Calculated properties

With harmonic transition-state theory on optB88-vdW//rev-vdW-DF2, we obtain for the reaction MoOI3* → MoOI2* + I* on Mo(321) (remark: the same calculation in rev-vdW-DF2 missed its lab check on barriers; a bond is so stretched that an adsorbate may be little more than its pieces; the barrier may be too low, as DFT didn't follow the whole path) a common logarithm of the rate constant of the back reaction in s⁻¹ per site, at 300 °C and unit coverages of 4.0.